r²SCAN gives AgLaPd2 (R-3m) an average volume per atom of 21 Å^3/atom. r²SCAN gives Lu6IrO12 (R-3) a bulk modulus of 164 GPa. r²SCAN gives LiGaCl4 (P21/c) a B/G of 1.53, a P-wave velocity VP of 2.79 km/s, a transverse sound velocity of 1.65 km/s, a Debye velocity of 1.82 km/s, a TD of 186 K and a lower limit of lattice thermal conductivity of 0.40 W/m·K. r²SCAN predicts that Hf3N6Sc2Zr (C2/m) has a real dielectric function ε1(633 nm) of -9.5 and an imaginary part of the dielectric function at 633 nm of 1.3. r²SCAN predicts that Ba5ClO12V3 apatite has an electric field gradient Vzz at V of -2.59 ×10²¹ V/m², a V quadrupolar asymmetry parameter ηQ of 0.16, a V NQCC (absolute value) of 3.25 MHz, a highest-frequency V NQR line of 0.695 MHz, an electric field gradient Vzz at Cl of 2.40 ×10²¹ V/m² and a Cl quadrupolar asymmetry parameter ηQ of 0.00. r²SCAN gives ordered Rb0.5Na0.5In2 (P6/mmm) a formation energy per atom of -0.3 eV atom⁻¹. r²SCAN gives BaCoCm2S5 (I4/mcm) a mean Ba Bader volume of 25.6 Å^3, a mean Co Bader volume of 12.4 Å^3, an average QTAIM atomic volume of Cm of 18.8 Å^3 and a mean S Bader volume of 25.7 Å^3. r²SCAN predicts that K3VMo3O13·2H2O (C2/m) has a mean K Bader volume of 19.7 Å^3, a mean V Bader volume of 6.5 Å^3, a mean Mo Bader volume of 9.2 Å^3, a mean O Bader volume of 15.6 Å^3 and a mean H Bader volume of 2.0 Å^3.